crystal & symmetry & system & functional & result \\
\hline
Nb$_3$Ge & Cmcm & - & DFT-PBEsol & DOS within ~0.4 eV of E$_F$ 0.683 states/eV per atom; Γ-point frequency of the computational cell's topmost phonon branch 259.0 cm^-1 \\
CaAuAgIn & F$\bar{4}$3m & $\mathrm{Ag_{In}}^{0}$ center, 32 atoms per supercell & DFT-PBEsol & DOS within ~0.4 eV of E$_F$ 0.379 states/eV per atom \\